DFT results

| Crystal | Space group | Case | Theory | Remark | Result |
|---|---|---|---|---|---|
| Ca2Pd2Bi | C2/c | (100) surface, 9.7 Å film | r2SCAN+SOC | - | E_vac − E_VBM 2.88 eV |
| Sr3Ga4 | Immm | - | DFT-PBEsol | - | lowest zone-center optical phonon frequency (negative if imaginary) 55.97 cm^-1 |
| YScGe2 | Pmc2_1 | neutral antisite Sc on the Y sublattice, simulation box of 32 atoms | DFT-r2SCAN | - | mean outward NN displacement Δr around the defect -0.050 Å; greatest distance moved by any host atom 0.093 Å |
| Mo2CoAl9 | P1 | neutral Al vacancy (site 1 of 5), 36-atom cell, from the pure elements | DFT (LDA) | doubtful: it includes the strain energy of another functional's geometry | E_form 1.47 eV |
| dibismuth tetroxide(110) slab | C2/c | film thickness 15.4 Å | DFT-r2SCAN | - | ⟨dNN⟩ 2.104 Å; slab thickness d between the centres of the outermost atoms 14.65 Å; shortest interatomic distance 2.041 Å |
| Mn3GeC | Pm-3m | Ge-site Zn, site fraction 1/7 | SevenNet-l3i5 (machine-learned potential) | - | substitution energy E_sub -0.01 eV |
| Au4Ag7 | P-6m2 | Au-site Pt (11-fold site), site fraction 1/16 | MS-B86bl | doubtful: it includes the strain energy of another functional's geometry | substitution energy E_sub 0.23 eV |
| BaH5O3Br | P4/nmm | O-site Cl (1-fold site), site fraction 1/12 | rVV10 | - | substitution energy E_sub 3.22 eV |
| TaV5C4 | - | film with its surfaces parallel to the (100) planes, thickness: approx. 12 Å, indexing: ordered cell | DFT-r2SCAN | - | vacuum work function 4.43 eV |
| Hf3GaN2 | P6_3/mmc | N-site S, site fraction 1/16 | DFT-r2SCAN | - | unit-cell edge length a 3.202 Å; c-axis lattice parameter 19.37 Å; doped-site bond distance d_avg, averaged over the 6 nearest neighbours 2.434 Å; ΔV_atom/V_atom 1.773 % |
| Ir4Pt2AlCo5 | I4/mmm | - | PBEsol+DMFT | - | largest paramagnetic-state d-shell local moment at long times 0.736 Bohr magnetons; largest unscreened (instantaneous) d-shell local moment 1.625 Bohr magnetons; quasiparticle mass renormalisation 1.734 |
| Y2CBr2 | R-3m | - | r2SCAN+D3(BJ) | - | me* 0.55 m0 |
| Sr2AgGa | Amm2 | (010) surface, 9.1 Å film | DFT-HSE06 | - | calculated bandgap 0.00 eV |
| GaAl2As3 | Cmc2_1 | neutral Ga monovacancy, simulation box of 72 atoms | DFT-PBEsol | doubtful | net μ_spin per cell 0.489 Bohr magnetons; largest on-site spin moment 0.081 Bohr magnetons |
| akimotoite (magnesium metasilicate) | R-3 | O-site Br, x_Br = 16.7% | DFT-HSE06 | - | doped-site bond distance d_avg, averaged over the 3 nearest neighbours 2.744 Å; ΔV_atom/V_atom 67.55 % |
| tungsten monoboride | C2/c | W-site In, site fraction 1/14 | DFT (LDA) | - | DOS within ~0.4 eV of EF 0.380 states/eV per atom |
| Y3NiIn5 | P31m | - | DFT (LDA) | - | DOS within ~0.4 eV of EF 0.423 states/eV per atom |
| LN-type zinc tin trioxide | - | Zn-site Pd, site fraction 1/8 | optB86b-vdW | doubtful: it includes the strain energy of another functional's geometry | substitution energy E_sub 3.52 eV |
| CdHgZn2Te4 | R3m | Zn-site Mg (site 2 of 2), site fraction 1/8 | DFT-r2SCAN | - | unit-cell edge length a 4.496 Å; c-axis lattice parameter 44.21 Å; doped-site bond distance d_avg, averaged over the 4 nearest neighbours 2.795 Å; ΔV_atom/V_atom 1.074 % |
| Ni2MoGe3 | Pmc2_1 | - | DFT-PBEsol | - | calculated bandgap 0.00 eV |
| CaMgGe | P4/nmm | Ge-site P, site fraction 1/8 | DFT-r2SCAN | - | substitution energy E_sub -0.41 eV |
| dizirconium silicide(10-10) slab | P-62m | film thickness 12.7 Å | r2SCAN+SOC | - | DOS within ~0.2 eV of EF 0.823 states/eV per atom |
| Mg2Cd2TeS3 | Cm | - | DFT-HSE06 | doubtful: it includes the strain energy of another functional's geometry | ΔH_mix relative to MgCdTe2 (Cm) and MgCdS2 (Cm) 49.77 meV atom⁻¹ |
| Mn2CoB2 | Cmmm | Co-site Pd, site fraction 1/6 | DFT-HSE06 | - | DOS within ~0.4 eV of EF 0.204 states/eV per atom; spin polarization P close to the Fermi level 27.69 %; net μ_spin per cell 49.06 Bohr magnetons; largest on-site spin moment 3.571 Bohr magnetons |